DFT results

According to r²SCAN+rVV10, Y5Ge3(10-10) [P63/mcm] on Hf3Si2(110) [P4/mbm] has a work of separation of 3.28 J/m^2, a shortest distance across the interface of 2.57 Å and a contact potential difference Φ(film) − Φ(substrate) of -1.37 eV. According to r²SCAN, Ca3Hg2 in P4/mbm has a volume of 30.2 Å^3/atom. According to r²SCAN, monoclinic Be2CdTe3 in Cc has a heat of formation of -0.47 eV/atom. At the r²SCAN+rVV10 with HSE06 band edges level, the BaSi2O5(100) [Pnma]/Al2O3(01-12) [R-3c] interface shows a valence band offset (film relative to the substrate) of -1.17 eV and a conduction band offset (film relative to the substrate) of -2.68 eV. At the r²SCAN+rVV10 level, NaBr(100) [Fm-3m] on RbDyO2(10-11) [R-3m], lattice match 3 shows a work of separation of 0.296 J/m^2, a shortest distance across the interface of 2.25 Å and an interface dipole barrier of 1.78 eV. According to r²SCAN+rVV10 with HSE06 band edges, Pm-3m YPd3(100) on Pnma BaH2(100) (remark: this method failed a lab check: a barrier's change between two metals on one substrate) has a Schottky barrier to the conduction band of 1.10 eV and a Schottky barrier to the valence band of 2.79 eV. At the r²SCAN+rVV10 with HSE06 band edges level, the LaSe(100) [Fm-3m]/HfO2(001) [Pbca] interface (remark: this method failed a lab check: a barrier's change between two metals on one substrate) shows a Schottky barrier to the conduction band of 0.668 eV and a Schottky barrier to the valence band of 5.34 eV. At the r²SCAN+rVV10 level, Pm-3m TiIr3(110) on P63/mmc AlTi4N3(0001) shows a work of separation of 5.92 J/m^2, a shortest distance across the interface of 2.36 Å and a contact potential difference Φ(film) − Φ(substrate) of -0.112 eV. At the r²SCAN+rVV10 level, Fm-3m Pt(111) on R-3c Al2O3(0001) (remark: this method failed a lab check: work of separation) shows a work of separation of 1.79 J/m^2. According to r²SCAN, ZrO2 with a CaV overlayer (remark: a learned potential made the glass; this method failed a lab check: effective work function on HfO₂) has an EWF of 3.53 eV. At the r²SCAN level, SiO2 with a Ni3Pt overlayer (remark: a learned potential made the glass) shows an EWF of 4.51 eV, a work function of the separated electrode of 4.74 eV and a work of separation with slabs frozen at the interface geometry of 0.681 J/m^2. At the r²SCAN+rVV10 level, Fd-3m LaRu2(110) on Fm-3m TiC(100) shows a work of separation of 3.23 J/m^2, a shortest distance across the interface of 1.96 Å and a contact potential difference Φ(film) − Φ(substrate) of -0.987 eV. According to r²SCAN, hexagonal TeY2Zn2 in P-6m2 has a compression modulus of 68 GPa. According to r²SCAN+rVV10, Im-3m W(110) on Immm Sr2PdO3(001) (remark: this method failed a lab check: work of separation) has a work of separation of 1.60 J/m^2. According to r²SCAN+rVV10, P63mc ZnO(11-20) on I-42d CaGeN2(001) has a work of separation of 2.68 J/m^2, a shortest distance across the interface of 1.87 Å and an interface dipole barrier of 1.71 eV. At the r²SCAN+rVV10 level, CoSi(110) [P213] on CdSe(110) [F-43m], lattice match 3 (remark: this method failed a lab check: work of separation) shows a work of separation of 0.841 J/m^2. At the r²SCAN+rVV10 with HSE06 band edges level, the KF(100) [Fm-3m]/SiO2(100) [I-42d] interface shows a valence band offset (film relative to the substrate) of 0.611 eV and a conduction band offset (film relative to the substrate) of 1.18 eV. At the r²SCAN+rVV10 with HSE06 band edges level, the GaP(110) [F-43m]/RuTe2(110) [Pa-3] interface shows a valence band offset (film relative to the substrate) of 0.467 eV and a conduction band offset (film relative to the substrate) of 1.98 eV. According to r²SCAN, tetragonal FeNi4Zn3(110) surface in P4/mmm has a work function φ of 4.63 eV. At the r²SCAN level, Al2O3 with a CoMn overlayer (remark: a learned potential made the glass; this method failed a lab check: effective work function on HfO₂) shows an EWF of 4.52 eV. At the r²SCAN level, Mo dissolved in Cu at 500 K shows a grain-boundary segregation free energy ΔG_seg of -0.455 eV, a segregation energy at the most favorable site of -0.563 eV and a solute misfit volume of 5.63 Å3. At the r²SCAN level, the (103) surface of LaCuOSe in P4/nmm shows a γ_surf of 0.74 J/m^2. According to r²SCAN+rVV10 with HSE06 band edges, the Sr3Ti2O7(001) [I4/mmm]/CaF2(111) [Fm-3m] interface has a valence band offset (film relative to the substrate) of 4.05 eV and a conduction band offset (film relative to the substrate) of -1.99 eV. According to r²SCAN+rVV10, CuAu3(100) [Pm-3m] on ZnAl2Te4(100) [I-4] (remark: this method failed a lab check: work of separation) has a work of separation of 1.23 J/m^2.